Simulation summary

Task: estimate the PBEsol ΔSCF on HSE06 geometries result for an O atom (bonded to 2 Si at 1.61 to 1.63 Å with an angle of 166°; 1.6 Å from the defect's centre; 0.4 Å into the amorphous SiO2 from the interface) at a Si dangling bond (backed by two Si and one O) (charge 0; spin moment 1 μB; 0.8 Å into the Si0.75Ge0.25 from the interface) in a stack of SiO2 on Si0.75Ge0.25(001) strained to Si (remark: atoms' shifts narrowly missed their lab check; one small model of the interface; the alloy is an ordered stand-in; the mean of any spin-split line).
Answer: O 1s binding energy shift with respect to the same atom without the defect -0.03 eV

Task: estimate the r2SCAN with a full core hole result for an O atom (neighbours Ga at 1.94 Å (which has 4 O), Ga at 1.98 Å (3 O), In at 2.23 Å (6 O), In at 2.41 Å (5 O); 1.71 Å from the defect) at an O vacancy (charge 0; the missing O was bonded to 1 In and 2 Ga; nearest metals Ga at 1.4 Å, In at 1.9 Å, Ga at 2.0 Å, In at 3.5 Å and In at 3.6 Å) in amorphous In-Ga-Zn oxide (In:Ga:Zn = 4:1:1) (1 eV broadening, energy scale calibrated to ZnO's measured peak) (remark: not checked against measurements; a learned potential made the glass).
Answer: O K-edge XAS peak cross-section (1st of 2 peaks) 1.16 Mb and O K-edge XAS intensity at the top of peak 2 of 2 (as a cross section) 0.97 Mb